{"compound": "single O atom adsorbed on Ru(0001)", "method": "transition-state theory on RPBE with r²SCAN+rVV10's prefactor", "remark": "the same calculation in r2SCAN+rVV10 missed its lab check on barriers", "per-path rate constant for hopping in the lowest-barrier direction at 25 °C [s⁻¹]": 250, "per-path rate constant for hopping in the lowest-barrier direction at 100 °C [s⁻¹]": 33000, "per-path rate constant for hopping in the lowest-barrier direction at 250 °C [s⁻¹]": 9.1e+06, "per-path rate constant for hopping in the lowest-barrier direction at 400 °C [s⁻¹]": 2.1e+08}
{"compound": "one Co adatom on pseudomorphic 2 ML Co/Cu(111)", "method": "transition-state theory on RPBE with PBEsol's prefactor", "remark": "not checked against measurements; the added element's arrangement is assumed; only a scale, as the barrier is under 3 kT", "per-path rate constant for hopping in the lowest-barrier direction at 250 °C [s⁻¹]": 3.2e+11, "per-path rate constant for hopping in the lowest-barrier direction at 400 °C [s⁻¹]": 5.3e+11}
{"compound": "a single Ru adatom on Co(10-10)", "method": "transition-state theory on RPBE", "remark": "the same calculation in r2SCAN+rVV10 missed its lab check on barriers", "per-path rate constant for hopping in the lowest-barrier direction at 25 °C [s⁻¹]": 1.1e+11}
{"compound": "isolated Cu adatom on Mo(110) under 3% biaxial compressive strain", "method": "transition-state theory on RPBE with r²SCAN+rVV10's prefactor", "remark": "not checked against measurements", "per-path rate constant for hopping in the lowest-barrier direction at 25 °C [s⁻¹]": 5.3e+08, "per-path rate constant for hopping in the lowest-barrier direction at 100 °C [s⁻¹]": 2.5e+09, "per-path rate constant for hopping in the lowest-barrier direction at 250 °C [s⁻¹]": 1.5e+10, "per-path rate constant for hopping in the lowest-barrier direction at 400 °C [s⁻¹]": 3.9e+10}